Within HSE06@PBE, SnHfSiO6 (space group No. 3) is found to have a computed Eg (direct) of 5.116 eV.

Within GGA-PBEsol, Cd3PbS3Se (space group P3m1) (on the lattice of Cd3HgS3Se) is found to have a computed Eg (direct) of 1.379 eV.

2H-WSe2 (space group No. 194) ([1-100] axis strained uniaxially by +1.6%) was studied in vdW-DF-cx, where its computed Eg (direct) equals 1.485 eV. In experiments on unstrained WSe2 (2H, P63/mmc), the smallest direct gap is 1.78 eV (single crystal, 117 K, A exciton series limit, n = 2 to 5, thickness above 200 nm, exciton absorption series).

Within HSE06, Al2PSb (space group No. 160) (-0.5% isotropic strain within the (10-10) plane) is found to have a computed Eg (direct) of 1.107 eV.

Within PBE0@PBE, Sn3GeSi2N8 (space group No. 6) (+1.5% (100) biaxial strain, out-of-plane dimension fixed) is found to have a computed Eg (direct) of 3.122 eV.

K2TeI6 (space group No. 225) was studied in HSE06@PBE, where its computed Eg (direct) equals 2.183 eV.

CdZnCl4 (space group No. 82) was studied in GGA-PBEsol, where its computed Eg (direct) equals 3.483 eV.

Mg2HfTiO6 (space group Fm-3m) was studied in AM05, where its computed Eg (direct) equals 1.268 eV.